Simulation summary

hexagonal Mg(0001) on face-centered cubic Pb(111) by r2SCAN+rVV10 -> work of separation 1.09 J/m², shortest distance across 3.08 Å, contact potential 0.244 eV
rutile-type IrO₂(101) on monoclinic Al₂O₃(100) by r2SCAN+rVV10 (remark: this method failed a lab check: work of separation) -> work of separation 1.34 J/m²
tetragonal TeO₂(100) on rhombohedral RbYS₂(11-20) by r2SCAN+rVV10 -> work of separation 0.823 J/m², shortest distance across 2.14 Å, interface dipole 0.424 eV
CsCl-type YAg(110) on fcc Cu(110), coincidence cell 4 by r2SCAN+rVV10 -> work of separation 2.79 J/m², shortest distance across 2.57 Å, contact potential -1.11 eV
Pnma BeAl2O4(100) on P42/mnm TiO2(101) by r2SCAN+rVV10 -> work of separation 2.06 J/m², shortest distance across 1.77 Å, interface dipole -0.477 eV
Ir(111) on a Sn-ended orthorhombic perovskite-structured CaSnO₃(010) substrate by r2SCAN+rVV10 (remark: this method failed a lab check: a work of adhesion's change between two substrates) -> work of separation 2.24 J/m², work of adhesion (at most twice the metal's surface energy) 2.24 J/m², contact angle 103 degrees
P42/mnm TiO2(110) on P-4m2 AlInAs2(100) [zincblende (110)] by r2SCAN+rVV10 -> work of separation 0.644 J/m², shortest distance across 1.79 Å, interface dipole 0.129 eV
tetragonal ZrAl₃(001) on face-centered cubic Al(100) by r2SCAN+rVV10 -> work of separation 3.23 J/m², shortest distance across 2.90 Å, contact potential -0.0329 eV